Calculated properties

Formula  Space group  Functional  Result
tetragonal strontium copper fluoride SrCu2F8  No. 82  r²SCAN  nearest-neighbour bond length d(Cu–F) 1.73 Å; nearest-neighbour bond length d(Sr–F) 2.44 Å
cubic actinium zirconium oxide Ac2Zr2O7  No. 227  r²SCAN  nearest-neighbour bond length d(Zr–O) 2.12 Å; nearest-neighbour bond length d(Ac–O) 2.38 Å
tetragonal Cu-Au-In compound CuAu9In2  No. 123  r²SCAN  shortest Au–Au distance 2.82 Å; nearest-neighbour bond length d(Cu–Au) 2.82 Å; nearest-neighbour bond length d(Au–In) 2.94 Å
tetragonal Y-Fe-Zn compound Y5Fe2Zn  No. 140  r²SCAN  shortest Fe–Fe distance 2.28 Å; nearest-neighbour bond length d(Y–Fe) 3.00 Å; nearest-neighbour bond length d(Y–Zn) 3.15 Å
C18H26K2N2O4S4  P-1  r2SCAN+rVV10  nearest-neighbour bond length d(O–H) 0.97 Å; nearest-neighbour bond length d(C–H) 1.08 Å; nearest-neighbour bond length d(C–N) 1.36 Å; shortest C–C distance 1.39 Å; nearest-neighbour bond length d(C–S) 1.71 Å; nearest-neighbour bond length d(K–O) 2.68 Å
trigonal BaYIO6  No. 149  r²SCAN  nearest-neighbour bond length d(I–O) 1.89 Å; nearest-neighbour bond length d(Y–O) 2.26 Å; nearest-neighbour bond length d(Ba–O) 2.72 Å
NiCuZnAl  F-43m  r²SCAN  nearest-neighbour bond length d(Cu–Zn) 2.51 Å; nearest-neighbour bond length d(Ni–Al) 2.51 Å; nearest-neighbour bond length d(Ni–Zn) 2.51 Å
trigonal yttrium tin iodide Y2SnI2  No. 164  r2SCAN+rVV10  nearest-neighbour bond length d(Y–Sn) 3.03 Å; nearest-neighbour bond length d(Y–I) 3.17 Å
monoclinic Rb11O5Br  No. 12  r2SCAN+rVV10  nearest-neighbour bond length d(Rb–O) 2.58 Å; nearest-neighbour bond length d(Rb–Br) 3.56 Å
monoclinic CuZnGe2O6  No. 15  r2SCAN+U  nearest-neighbour bond length d(Ge–O) 1.72 Å; nearest-neighbour bond length d(Zn–O) 1.93 Å; nearest-neighbour bond length d(Cu–O) 1.94 Å
tetragonal cesium gold oxide Cs2AuO2  No. 139  r2SCAN+rVV10  nearest-neighbour bond length d(Au–O) 1.92 Å; nearest-neighbour bond length d(Cs–O) 2.97 Å
orthorhombic niobium nickel carbide Nb6NiC4  No. 63  r²SCAN  nearest-neighbour bond length d(Nb–C) 2.13 Å; nearest-neighbour bond length d(Nb–Ni) 2.47 Å
monoclinic Na2Sb4O7  No. 15  r²SCAN  nearest-neighbour bond length d(Sb–O) 1.96 Å; nearest-neighbour bond length d(Na–O) 2.29 Å
CePd6Cd  P4/mmm  r²SCAN  shortest Pd–Pd distance 2.84 Å; nearest-neighbour bond length d(Ce–Pd) 2.86 Å; nearest-neighbour bond length d(Pd–Cd) 2.86 Å
tetragonal calcium palladium zinc germanide Ca2PdZn3Ge4  No. 115  r²SCAN  nearest-neighbour bond length d(Zn–Ge) 2.43 Å; nearest-neighbour bond length d(Pd–Ge) 2.54 Å; nearest-neighbour bond length d(Ca–Ge) 3.20 Å
HoFe2Si2  I4/mmm  r²SCAN  shortest Si–Si distance 2.37 Å; nearest-neighbour bond length d(Fe–Si) 2.39 Å; nearest-neighbour bond length d(Ho–Si) 2.96 Å
tetragonal Ta-Ni-Pt compound TaNi2Pt  No. 119  r²SCAN  nearest-neighbour bond length d(Ni–Pt) 2.62 Å; nearest-neighbour bond length d(Ta–Ni) 2.62 Å
tetragonal barium rhodium iridium silicide Ba2RhIrSi2  No. 115  r2SCAN+rVV10  nearest-neighbour bond length d(Ir–Si) 2.38 Å; nearest-neighbour bond length d(Rh–Si) 2.38 Å; nearest-neighbour bond length d(Ba–Si) 3.36 Å
orthorhombic Ni-Ir compound NiIr5  No. 65  r²SCAN  shortest Ir–Ir distance 2.66 Å; nearest-neighbour bond length d(Ni–Ir) 2.66 Å
V2Cr2Al  R-3m  r²SCAN  shortest Cr–Cr distance 2.40 Å; nearest-neighbour bond length d(V–Cr) 2.53 Å; nearest-neighbour bond length d(Cr–Al) 2.63 Å
monoclinic Na5TeO6  No. 12  r²SCAN  nearest-neighbour bond length d(Te–O) 1.94 Å; nearest-neighbour bond length d(Na–O) 2.29 Å
monoclinic zirconium titanium oxide ZrTiO4  No. 14  r²SCAN  nearest-neighbour bond length d(Ti–O) 1.94 Å; nearest-neighbour bond length d(Zr–O) 2.08 Å
monoclinic yttrium rhodium selenide Y6RhSe5  No. 12  r²SCAN  nearest-neighbour bond length d(Y–Rh) 2.72 Å; nearest-neighbour bond length d(Y–Se) 2.91 Å
orthorhombic YOS  No. 64  r²SCAN  shortest S–S distance 2.09 Å; nearest-neighbour bond length d(Y–O) 2.24 Å